First-principles data

compound, space group, method, DOS near EF (about ±0.4 eV) [states/eV per atom]
HfZrMo4N6 (hafnium zirconium molybdenum nitride), P3m1, r²SCAN, 0.376